At the RPBE on rescaled rev-vdW-DF2 geometries level, B in place of one Cu atom 1.2 Å below the Cu(110) surface (B relaxes off the site) (remark: the same calculation in rev-vdW-DF2 missed its lab check on pure metals; a whole plane shifted sideways, so it may depend on the slab's size) shows a formation energy of substitutional B at the Cu site relative to BH3(g) − 3/2 H2(g) and Cu(s) of 0.54 eV.

According to RPBE on rescaled rev-vdW-DF2 geometries, substitutional Mo at a lattice site 4.6 Å below the stepped Ir(211) surface (remark: the same calculation in rev-vdW-DF2 missed its lab check on pure metals) has a reaction energy ΔE for host + Mo(s) → Mo-substituted host + Ir(s) of -1.07 eV.

At the r2SCAN+rVV10 on rescaled rev-vdW-DF2 geometries level, P in place of one Si atom 0.6 Å below the Si-terminated hexagonal MoSi2(10-11) surface (remark: the same calculation in rev-vdW-DF2 missed its lab check on pure metals) shows a formation energy of substitutional P at the Si site relative to PH3(g) − 3/2 H2(g) and Si(s) of -0.57 eV and an energy change on moving the impurity to this site from an equivalent site 4.5 Å below the surface of -0.71 eV.

According to r2SCAN+rVV10 on rescaled rev-vdW-DF2 geometries, Mg-substituted Rh(111) (one host atom replaced in the top layer) (remark: the same calculation in rev-vdW-DF2 missed its lab check on pure metals; the slab may have a lower magnetic state) has a reaction energy ΔE for host + Mg(s) → Mg-substituted host + Rh(s) of -1.42 eV and an energy change on moving the impurity to this site from an equivalent site 4.3 Å below the surface of -0.87 eV.